hexagonal Zr₂S (P6₃/mmc, #194), +0.75% uniaxial strain parallel to [0001] by PET-OMAD-S (machine-learned potential) => volume 19.7 Å³ per atom
tetragonal Mg₄RhAg (P4/mmm, #123) by DFT-PBEsol => density of electronic states g(E) within roughly 0.2 eV on either side of the Fermi level 0.281 states/eV per atom
trigonal Nb₂Ru (P3̄m1, #164) by DFT-PBEsol => second-order elastic constant C33 342.8 GPa, second-order elastic constant C44 119.1 GPa, isotropic Poisson ratio (VRH) 0.319, vL (polycrystal) 6.070 km/s, transverse wave speed cT in a polycrystalline solid 3.132 km/s, Debye temperature from elastic constants 414.3 K
trigonal YSc₄InN₆ (P3̄m1, #164) by r²SCAN-L => volume 12.1 Å³ per atom
tetragonal Mg₂Y₃Ag (P4/mmm, #123), with the lattice vectors of Mg₂Sc₃Ag by WC => density of electronic states g(E) within roughly 0.2 eV on either side of the Fermi level 0.892 states/eV per atom
tetragonal K₂CdGeS₄ (I4̄, #82) by SCAN+rVV10 => computed minimum direct band gap 2.671 eV
orthorhombic KIn₂F₇ (Cmmm, #65) by DFT-PBEsol => enthalpy of formation -2.60 eV per atom
orthorhombic SrPb₄Se₂S₃ (Immm, #71) by DFT (LDA) (remark: doubtful: it includes the strain energy of another functional's geometry) => enthalpy of formation -0.87 eV per atom